{"compound": "ReSSe", "space_group": "P-1", "system": "sheet, 2 layers", "method": "PBE+D3(BJ)", "electron affinity (EA) [eV]": 3.96}
{"compound": "monoclinic Ga₃AlAs₄", "space_group": "Cm", "system": "(010) slab, 6.1 Å thin film", "method": "HSE06@PBE", "electron affinity (EA) [eV]": 4.55}
{"compound": "orthorhombic Si₂CN₄", "space_group": "Aea2", "system": "(100) slab, 8.3 Å thin film", "method": "DFT-PBE", "electron affinity (EA) [eV]": 2.87}
{"compound": "monoclinic cesium chromium trichloride", "space_group": "C2/m", "system": "(100) slab, 18.6 Å thin film", "method": "DFT (LDA)", "remark": "not the ground state", "electron affinity (EA) [eV]": 3.16}
{"compound": "monoclinic Sb₄SeTe₅", "space_group": "P2/m", "system": "nanosheet, 3-layer slab", "method": "PBE+D3(BJ)", "electron affinity (EA) [eV]": 4.40}
{"compound": "tetragonal hafnium silicon selenide", "space_group": "P4/nmm", "system": "(100) slab, 7.1 Å thin film", "method": "DFT-HSE06", "remark": "doubtful: the step to a band edge, which was taken from another method's bands, may not hold here", "electron affinity (EA) [eV]": 4.56}
{"compound": "monoclinic Sn₂SSe₃", "space_group": "Pc", "system": "nanosheet, 1-layer slab", "method": "rev-vdW-DF2", "remark": "doubtful", "electron affinity (EA) [eV]": 5.40}
{"compound": "tetragonal Al₅P₂As₃", "space_group": "I4̄m2", "system": "(100) slab, 5.9 Å thin film", "method": "DFT-PBEsol", "electron affinity (EA) [eV]": 5.21}